Calculated properties

According to harmonic transition-state theory on r2SCAN+rVV10//rev-vdW-DF2, the reaction AlI* → Al* + I* on Al-terminated Al3Ta(110) precovered with 17.2 Al per nm² (surface cell area 1.4 nm²) (remark: the same calculation in rev-vdW-DF2 missed its lab check on clean surfaces' barriers; the surface itself rearranges) has a log10 of the forward rate constant in s⁻¹ (200 °C) of 4.4, a log10 of the forward rate constant in s⁻¹ (300 °C) of 5.8, a log10 of the forward rate constant in s⁻¹ (400 °C) of 6.8, a log10 of the backward rate constant in s⁻¹ (300 °C, per site at unit coverages) of 7.6 and a log10 of the reaction probability per collision from the gas (300 °C) of 0.0.
According to r2SCAN on r2SCAN+rVV10 geometries, a C atom (in a molecule with no bond to the surface; bonded to 3 H and N; one of 6 alike) of intact adsorbed HfCp(NMe2)3 on β-Si3N4(0001) termination carrying 6.0 NH2 + 6.0 NH per nm² (adsorption density 0.67 nm⁻²) has a Bader charge of C (ground state) of 0.38 e, a Bader charge of C (with the core hole, counting its charge) of -0.74 e, an adsorbate's gain of Bader electrons with the core hole (which overstates the charge transfer) of 0.04 and a range of the initial-state C 1s shifts over the like atoms (highest less lowest) of 0.19 eV.
According to HSE06 on r2SCAN geometries, an O atom (bonded to 2 In, 1 Ga and 1 Zn; 2.76 Å from the defect) at an O vacancy (charge 0; the missing O was bonded to 1 In and 2 Ga; nearest metals Ga at 1.1 Å, Ga at 1.7 Å, In at 2.6 Å, In at 3.0 Å and Zn at 3.3 Å) in amorphous 2:1:1 indium-gallium-zinc oxide (remark: such values missed their lab check; a learned potential made the glass; the sign means little, as η is near 1) has a quadrupole coupling C_Q of ¹⁷O of -3.48 MHz.
At the r2SCAN level, an O atom (neighbours Ga at 1.84 Å (which has 3 O), Ga at 1.85 Å (5 O), In at 2.24 Å (6 O); 3.25 Å from the defect) at an O vacancy holding one H (charge -1; as H on metal; the missing O was bonded to 2 Ga and 2 Zn; nearest metals Ga at 1.6 Å, Zn at 1.7 Å, Zn at 2.0 Å, Ga at 2.5 Å and Zn at 3.4 Å) in amorphous InGaZnO4 (cooled at 3 K/ps) (remark: not checked against measurements; a learned potential made the glass; it may ionize in a larger cell; metals trap two of the electrons, and in HSE06 such forms are almost never as stable as charge +1; without the cell's charged background, about 0.2 eV higher per unit of positive charge; with the core hole its sign may differ) shows an initial-state O 1s binding-energy shift (relative to its element's mean in the defect-free film) of -0.69 eV and an initial-state O 1s binding-energy shift (relative to the same atom without the defect) of -0.36 eV.
At the HSE06 ΔSCF level, a Si atom (bonded to 3 O at 1.60 to 1.64 Å and 1 Si at 2.42 Å; 1.2 Å from the defect's centre; 1.8 Å into the amorphous SiO2 from the interface) at an O vacancy (charge 0; 0.6 Å into the amorphous SiO2 from the interface) in a stack of SiO2 on Si0.75Ge0.25(110) strained to Si (remark: atoms' shifts narrowly missed their lab check; one small model of the interface; the frozen core made Si's shifts 12% too large in test molecules; includes this model's interface dipole) shows a core-level Si 2p binding-energy shift (relative to the mean line inside the Si0.75Ge0.25 without the defect) of 2.58 eV.
At the ωB97M-V/SMD//B3LYP-D4 level, the aqueous cleavage of the Si-N bond of Si(OH)F2-NHSiH3 (a cluster model of silicon nitride) by HF with HCl (3 further explicit waters, etchant at 1 mol/L, its parts already together, associative path) (remark: this method missed its lab check; ωB97M-V's Si-N barriers are far below those from measured etch rates) shows a Gibbs energy barrier at 25 °C (largest rise from the reactants or any minimum reached first) of 39.6 kJ/mol and a log10 of the Eyring rate per bond in s⁻¹ (25 °C, 1 mol/L of preassociated etchant) of 5.9.
At the G0W0@ωB97X-D3(BJ)//ωB97X-D3(BJ) level, gaseous TaCl4(dmp) (name: tetrachloro(3-dimethylaminopropyl)tantalum) (remark: not checked against measurements) shows a binding energy of occupied level 25 (counted from the highest, with levels of like energy grouped) of 25.1 eV and a binding energy of occupied level 26 (counted from the highest, with levels of like energy grouped) of 29.6 eV.
According to r2SCAN, an O atom (bonded to 2 In and 1 Ga; 2.81 Å from the defect) at an O vacancy holding two H (charge 0; as two H on metals; the missing O was bonded to 2 In and 2 Ga; nearest metals In at 1.9 Å, Ga at 2.1 Å, In at 2.1 Å, Ga at 2.9 Å and Ga at 3.4 Å) in amorphous In-Ga-O with In:Ga = 2:1 (remark: such values missed their lab check; a learned potential made the glass; includes a lasting rearrangement of the glass) has a quadrupole coupling C_Q of ¹⁷O of 4.79 MHz and a field-gradient asymmetry η of 0.15.
At the RPBE level, diffusion of the pair of substitutional Zn and a vacancy on Si sites along the (110) twin boundary in MnP-type NiSi (remark: not checked against measurements) shows a migration barrier (along [001]) of 1.58 eV, a migration barrier (along [1-10]) of 1.58 eV, a migration barrier in the easiest direction minus the bulk's of 0.32 eV and a migration barrier in the easiest direction minus the bulk's, plus the segregation energy of -0.55 eV.
At the r2SCAN+rVV10//rev-vdW-DF2 level, the surface reaction cyclo[CH(SiCl3)CHCHCHCH]* → (C5H5)* + SiCl3* over the Si/Ti-terminated (0001) plane of Ti5Si3 (remark: not checked against measurements; run without spin, with rev-vdW-DF2's change with spin added; the program warned about an electronic state) shows a reaction energy (each species adsorbed separately) of -2.58 eV.
According to HSE06, a beryllium-vacancy complex in diamond (C) (charge +1, spin 1/2, about Cs symmetry, nucleus: C with 4 C at 1.54 to 1.56 Å, 2.43 Å from the atom with the most spin, mean of 2 alike) (remark: may not be the lowest state of this charge) has an isotropic ¹³C hyperfine coupling a of 14.4 MHz, an axial ¹³C hyperfine coupling b (A∥ = a + 2b) of 2.82 MHz, a net spin on the atom (in its Voronoi cell) of 0.021 electrons, a net s spin on the atom (in its PAW sphere) of 0.002 electrons and a net p spin on the atom (in its PAW sphere) of 0.014 electrons.
According to r2SCAN on HSE06 geometries, lanthanum incorporated on the hafnium sublattice adjacent to scandium incorporated on the hafnium sublattice in monoclinic HfO2 (P21/c) (charge -1, spin 1/2, about C1 symmetry, nucleus: Sc with 7 O at 2.03 to 2.63 Å, part of the defect, 2.04 Å from the atom with the most spin) (remark: this charge is never the stable one) has a net spin on the atom (in its Voronoi cell) of -0.011 electrons.